Computed values

A slab model of the (001) surface of Ta₂Pt₄Ni₃ (~8 Å thick, indexed on the ordered crystal's axes, outermost Ni replaced by Pd) was studied in v2-sregTM, where its density of states within about 0.2 eV of the Fermi level equals 0.877 states/eV per atom.
The (110) surface of Nb2Ru3In (P4/mmm) (4.5 Å film) was studied in HISS (remark: doubtful: it includes the strain energy of another functional's geometry), where its surface energy equals 2.14 J/m2.
Within PBEsol, the (10-11) face of hexagonal LaYO₃ (lanthanum yttrium oxide) (P6/mmm) (8.1-Å-thick slab) is found to have an electron affinity of 1.54 eV.
A germanium substitutional on gallium (Ge(Ga)) in tetragonal CaScGa (P4/nmm) (on 1 of 8 sublattice sites) was studied in PBEsol, where its substitution energy equals -0.81 eV.
The (001) face of orthorhombic Fe₆AlSi₅ (Immm) (17.5-Å-thick slab) was studied in PBEsol, where its density of states within about 0.2 eV of the Fermi level equals 0.601 states/eV per atom.
Within LDA, a neutral phosphorus-on-sulfur antisite defect (P(S)) in tetragonal UPS (P4/nmm) (periodic cell with 24 atoms) is found to have a density of states within about 0.4 eV of the Fermi level of 1.706 states/eV per atom, a spin polarisation near the Fermi level of 50.65 %, a net spin moment of the cell of 13.81 μB and a largest spin moment on one atom of 1.537 μB.
A beryllium substitutional on indium (Be(In)) in hexagonal InGaO₃ (P6₃/mmc) (on 1 of 6 sublattice sites) was studied in r2SCAN, where its net spin moment of the cell equals 1 μB and its largest spin moment on one atom equals 0.265 μB.
Within r2SCAN, In3Ga3PAs5 (Cm) is found to have a lattice constant a of 15.37 Å, a lattice constant b of 4.116 Å, a lattice constant c of 9.889 Å and a β of the conventional cell of 105.9 °.
Within r2SCAN, monoclinic Zr₄Co₄AlGa (C2/m) is found to have a density of states within about 0.4 eV of the Fermi level of 0.866 states/eV per atom and an energy of mixing from Zr2Co2Al and Zr2Co2Ga in the Immm structure of -0.444 meV/atom.
Within r2SCAN+SOC, triclinic HfTi₂VSi₈ (P1) is found to have a density of states within about 0.4 eV of the Fermi level of 0.362 states/eV per atom.
The (100) surface of HfZrTi2As2 (I4mm) (5.6 Å film) was studied in HSE06, where its density of states within about 0.2 eV of the Fermi level equals 0.751 states/eV per atom.
Bi substituting for Si in Ir3Si (I4/mcm) (1 in 8) was studied in LDA, where its density of states within about 0.4 eV of the Fermi level equals 0.590 states/eV per atom.
Within PBEsol, a zirconium substitutional on lanthanum (Zr(La)) in tetragonal MgLa₂Zn (P4/mmm) (on 1 of 16 sublattice sites) is found to have a density of states within about 0.4 eV of the Fermi level of 0.928 states/eV per atom.
A niobium substitutional on cobalt (Nb(Co)) in CsCl-type cobalt monosilicide (12.5% Nb doping) was studied in r2SCAN-L, where its density of states within about 0.4 eV of the Fermi level equals 0.564 states/eV per atom and its spin polarisation near the Fermi level equals -21.85 %.
Within r2SCAN, a lutetium substitutional on scandium (Lu(Sc)) in cubic ScNi₂In (Fm-3m) (on 1 of 8 sublattice sites) is found to have a lattice constant a of 6.240 Å, a mean distance from the doped site to its 8 nearest neighbours of 2.744 Å and a change in volume per atom of 0.862 %.
Cu substituting for Pd in K2PdF3Cl (Amm2) (1 in 4) was studied in r2SCAN, where its net spin moment of the cell equals 1 μB and its largest spin moment on one atom equals 0.698 μB.